Simulation summary

Task: estimate the MACE-MPA-0 (machine-learned potential) result for Co$_2$Ni$_3$Si$_{10}$ (I4/mmm).
Answer: lowest zone-centre optic mode frequency (negative when imaginary) 87.95 cm-1

Task: estimate the PET-OMat-S (machine-learned potential) result for Ni$_2$Cu$_3$Al$_3$ (C2/m).
Answer: ΔE$_f$ -0.3 eV atom⁻¹